At the DFT (r2SCAN) level, B_i migration in NbSi2 (niobium disilicide) (P6222) (highest saddle point along the three-dimensional migration path, B adjacent to 1 Si and 1 Nb) shows a partial charge on boron from Bader analysis of -1.33 e and a Bader atomic volume of boron of 10.9 Å³.
At the DFT (r2SCAN) level, interstitial B in WC (P-6m2) (most stable site, B next to 3 C) shows a partial charge on boron from Bader analysis of 0.73 e and a Bader atomic volume of boron of 4.3 Å³.
At the DFT (r2SCAN) level, the complex formed by a substitutional oxygen impurity at the nitrogen site and a substitutional carbon impurity at the boron site in h-boron nitride (P63/mmc) (at the measured lattice, charge 0, atom: B with 1 O at 1.39 Å and 2 N at 1.44 to 1.46 Å, 1.4 Å from the defect) shows a net Bader charge on B in the ground state of 2.27 e and a change in B Bader charge relative to the perfect crystal of 0.05 e.
At the r2SCAN on r2SCAN+rVV10 geometries level, a B atom (bonded to 4 H, and to Si of the surface) of intact adsorbed BH3 on H–Si(111) (one Si–H bond per top-layer atom) (areal coverage of 0.87 per square nanometer) shows a net Bader charge of the boron atom in the ground state of 1.68 e, a Bader charge on core-ionised B, counting the hole's positive charge of -0.22 e and an increase in the adsorbate's Bader electron population with the core hole (an overestimate of the charge transfer) of 0.28.
At the DFT (r2SCAN) level, a single interstitial B atom in a-Ni55W45 (largest-void insertion with ionic relaxation, mean of the per-site values) (remark: a learned potential made the glass) shows a net atomic charge of B from Bader analysis, saddle point of the easiest hop of -0.53 e, a V_B(B) at the TS of the lowest-E_a hop of 8.4 Å³, a magnetic moment of B at the saddle point of the lowest-barrier hop of 0 μ_B and a closest-atom distance from B at the transition state of the lowest-barrier diffusion hop of 1.89 Å.
At the DFT (r2SCAN) level, brittle cleavage on a (100) plane containing an interstitial boron layer in TiN (titanium nitride) (Fm-3m) (B sheet, 2.79 per nm² or 1 per 4 primitive cells of the plane, charge-balanced cell, cut between atomic planes 2.12 Å apart, Ti and N outermost on either side, post-cleavage relaxed surface with B) shows a partial charge on boron from Bader analysis of 0.34 e, a shortest boron-nitrogen distance of 1.387 Å and a height of boron relative to the outermost substrate atom of 1.16 Å.
At the r2SCAN on r2SCAN+rVV10 geometries level, a B atom (in B2H5; bonded to 3 H and B, and to N of the surface; B-B 1.85 Å, B-surface N 1.59 Å) of reacted B2H6 (split into B2H5 (on N and Si) and H (on Si)) on bare β-Si3N4(0001) (coverage 0.67 per nm²) (remark: the surface is metastable, as it has a lower form; other products may be lower) shows a net Bader charge of the boron atom in the ground state of 1.86 e, a Bader charge on core-ionised B, counting the hole's positive charge of 0.17 e and an increase in the adsorbate's Bader electron population with the core hole (an overestimate of the charge transfer) of 0.65.
According to r2SCAN on r2SCAN+rVV10 geometries, a B atom (in BCl2; bonded to 2 Cl, and to O of the surface) of reacted BCl3 (split into BCl2 (on O) and Cl (on Zn)) on fluorinated hexagonal (wurtzite) ZnO(10-10) with a surface F density of 11.9 nm⁻² (areal coverage of 0.75 per square nanometer) (remark: the surface is metastable, as it has a lower form; other products may be lower) has a net Bader charge of the boron atom in the ground state of 2.16 e, a Bader charge on core-ionised B, counting the hole's positive charge of 1.14 e and an increase in the adsorbate's Bader electron population with the core hole (an overestimate of the charge transfer) of 0.54.
According to DFT (r2SCAN), B bound to the C vacancy in Mo2C (dimolybdenum carbide) (Pbcn) (B coordinated by 6 Mo) has a partial charge on boron from Bader analysis of -1.10 e and a Bader atomic volume of boron of 9.0 Å³.